Within GGA-PBEsol, the (100) face of rutile VO2 (d_slab = 11.3 Å) is found to have a WF of 5.73 eV. When VO2 (P21/c) is measured, the work function is 4.81 eV.